Computed values

Q: What does RPBE at r²SCAN's lattice give for B on Mg's site next to B on Mg's site in MgO (Fm-3m) (charge +2, Ci symmetry)?
A: The d_avg(B–O) for the second of two defect B atoms (3 O neighbors) is 1.414 Å and the mean B–O distance (one B of the defect pair to 3 O neighbours) is 1.414 Å.